Computed values

compound  space group  case  functional  volume per atom [Å3/atom]
Sn2Ge5C  Cmm2  -0.8% biaxial strain in the (100) plane  PET-OMat-S (machine-learned potential)  23